Simulation summary

Compound	Space group	System	Method	Remark	Result	experiment
2H-CuInO2	P63/mmc	-	HSE06	-	calculated band gap Eg 1.68 eV	-
RaHfN2	Pna21, no. 33	-	r2SCANh	-	calculated band gap Eg 2.61 eV	-
K4MgBr6	R-3c, no. 167	-	HSE06	-	calculated band gap Eg 5.39 eV	-
SnGe6Si	P-42m	-	r2SCAN+rVV10	-	net spin moment 0.00 μ_B/atom	-
La6Ac2O10NF	P2/m	-	r2SCAN	-	volume 17.1 A^3/atom	-
Zr2Fe3Co	R-3m	(20-25) surface	r2SCAN	-	work function Φ 3.78 eV	-
Ti8Si3N10	R3m, no. 160	-	r2SCAN	-	density 4.63 g cm⁻³; decomposition energy ΔEd (compound minus competing phases) 74 meV/atom; cohesive energy (E_coh) 6.35 eV per atom; electronic DOS g(EF) 0.23 per eV per atom	-
Cu2IBr	I-42d, no. 122	-	r2SCAN+rVV10	-	net spin moment 0.00 μ_B/atom	-
K6Bi2O	R-3, no. 148	-	r2SCAN+rVV10	-	heat of formation -0.68 eV per atom	-
Li5Au4	P-3m1, no. 164	-	LDA	-	shear modulus μ 20 GPa; E 54 GPa	-
Fe9Sn5	P-6m2, no. 187	-	r2SCAN	-	density 8.21 g cm⁻³; decomposition energy ΔEd (compound minus competing phases) 81 meV/atom; cohesive energy (E_coh) 4.07 eV per atom; electronic DOS g(EF) 0.44 per eV per atom	-
NaAlSiTeSe3	P1, no. 1	-	r2SCAN+rVV10	-	density 3.76 g cm⁻³; decomposition energy ΔEd (compound minus competing phases) 16 meV/atom; cohesive energy (E_coh) 3.71 eV per atom	-
Hf5C4Bi3	C2/m, no. 12	-	r2SCAN	-	heat of formation -0.77 eV per atom	-
Lu2OCl4	P42/n, no. 86	-	r2SCAN	-	net spin moment 0.00 μ_B/atom	-
Sr39CaLaCu15O64	P1, no. 1	-	r2SCAN+U	-	heat of formation -2.35 eV per atom	-
FeCoNiGa	F-43m	(210) surface	r2SCAN	-	work function Φ 4.44 eV	-
Ba2SrBi6Ta6O27	Immm	-	r2SCAN	-	volume 13.6 A^3/atom	-
Nb3S4 (12-30)	P63/m, no. 176	-	r2SCAN+rVV10	-	surface energy 1.13 J m⁻²	-
LaPrHo2Sb2Se2	I4/mmm, no. 139	-	PBEsol	4f levels left out	calculated band gap Eg 0.00 eV	-
Ca3PoO6	R-3, no. 148	-	r2SCAN	-	net spin moment 0.00 μ_B/atom	-
MgRu2OsGeSi3	P-1, no. 2	-	r2SCAN	-	heat of formation -0.46 eV per atom	-
Li12Ge2S5	R-3m	-	r2SCANh	-	volume 15.8 A^3/atom	-
Mg23ZnSb4As4N8	P4/mmm, no. 123	-	r2SCAN	-	bulk elastic modulus 90 GPa	-
thallium pyrovanadate (Tl4V2O7)	P-3m1, no. 164	-	r2SCAN	-	density 7.21 g cm⁻³; decomposition energy ΔEd (compound minus competing phases) -17 meV/atom; cohesive energy (E_coh) 4.74 eV per atom	Tl4V2O7 (phase not stated): density 8.21 g/cm³ (292 K)